First-principles data

Compound	System	Theory	Remark	Result
fluorinated wurtzite ZnO(10-10), with 11.9 F per nm²	reaction Zn* + F* + CH3OH(g) → Zn(OCH3)* + HF(g) at a top Zn atom (originally bonded to 4 F and 1 O), 1.34 nm² cell	ωB97M-V//r²SCAN+rVV10	not checked against measurements; the surface is metastable, as it has a lower form	reaction energy of the ligand's uptake -0.07 eV
the gas-phase dissociative electron attachment e⁻ + C2H3Cl → CHCl + CH2⁻	parent molecule: chloroethylene	r²SCAN-D4//ωB97X-D3(BJ)	not checked against measurements; a ground state's spin is unsure	thermochemical threshold energy at 0 K 6.18 eV